Simulation summary

ordered BaSrHf0.5Ti0.5S4 [#38] / r2SCAN meta-GGA / ΔE_f -2.11 eV/atom